Computed values

We ran HSE06 on the (110) facet of HfPd$_4$Zn$_5$ (space group P4/mmm) (4.4 Å film) and found that its density of states within about 0.2 eV of the Fermi energy is 0.443 states/eV per atom.

We ran HSE06 on Pb$_8$Se$_3$Te$_2$S$_3$ (space group P2/m) (remark: doubtful: it includes the strain energy of another functional's geometry) and found that its formation energy referenced to the P2/m phases of Pb$_8$Se$_3$Te$_5$ and Pb$_8$Se$_3$S$_5$ is 34.86 meV atom⁻¹.

When TiWMoAl (space group F-43m) is calculated with r2SCAN, the unit-cell parameter a is 6.288 Å, the crystal density is 9.473 g/cm3, the avg. NN distance r$_{NN}$ is 2.723 Å and the shortest nearest-neighbor distance is 2.723 Å.

When Cl replacing Pt in cubic PtN2 (space group #205) (site fraction 1/8) is calculated with PBEsol, the substitutional energy is 5.6 eV.

When the (100) facet of ZrAuCu (space group I4mm) (6.8 Å film) is calculated with r2SCAN, the avg. NN distance r$_{NN}$ is 2.689 Å, the height difference between the highest and lowest nuclei in the film is 5.127 Å and the shortest nearest-neighbor distance is 2.652 Å.

We ran LDA on Sn substituting for Ge (site 1 of 3) in Sc2Pt3IrGe4 (space group C222) (1 in 12) (remark: doubtful: it includes the strain energy of another functional's geometry) and found that its substitutional energy is 0.3 eV.

We ran HSE06 on C on the N site (C$_\text{N}$) in Ba$_3$FeN$_3$ (space group P6$_3$/m) (1 in 12) (remark: doubtful: it includes the strain energy of another functional's geometry) and found that its substitutional energy is 2.3 eV.

When the (10-10) facet of Zr$_3$PtCu$_2$Al$_3$ (space group P-62m) (5.7 Å film) is calculated with HSE12s, the E$_{vac}$ − E$_F$ is 3.2 eV.

We ran r2SCAN on CdZnS$_2$ (space group Pmn2$_1$) and found that its V/N is 22 A^3/atom.

We ran PBEsol on a neutral Ir vacancy in IrCu7 (space group Fm-3m) (32-atom cell, Cu-rich) and found that its formation enthalpy is 2.0 eV.

We ran PBEsol on the (100) surface of Mg2Pd (space group I4/mcm) (6.3 Å film) and found that its density of states within about 0.2 eV of the Fermi energy is 0.421 states/eV per atom.

We ran PBEsol on CsTlO$_2$ (space group C2/m) and found that its c$_{44}$ is 24.54 GPa, its Hill-averaged Poisson ratio is 0.352, its longitudinal wave velocity of the polycrystalline aggregate is 3.652 km s⁻¹, its transverse wave speed c$_T$ in a polycrystalline solid is 1.744 km s⁻¹ and its θ$_D$^el is 222.8 K.

When Ga substituting for Al in YZn2Al2 (space group I4/mmm) (1 in 10) is calculated with LDA (remark: doubtful: it includes the strain energy of another functional's geometry), the substitutional energy is 0.0 eV.

When YSiGeTaO$_8$ (space group I-4m2) is calculated with MACE-MPA-0 (machine-learned potential), the formation energy from the elements is -2.8 eV per atom.

We ran HSE06 on the (10-10) facet of WCo (space group P6$_3$/mmc) (8.3 Å film) (remark: doubtful: it includes the strain energy of another functional's geometry) and found that its E$_{surf}$ is 3.4 J/m^2.

We ran PBEsol on the (100) facet of platinum monoboride (space group I4/mmm) (9.5 Å film) and found that its E$_{surf}$ is 2.2 J/m^2.